Sc₆Rh₅Ge (space group Immm, no. 71), neutral point defect Ge(Rh) (site 3 of 3), supercell size: 24 atoms, reference: pure elements
functional: HSE06
remark: doubtful: it includes the strain energy of another functional's geometry
ΔEf: 1.25 eV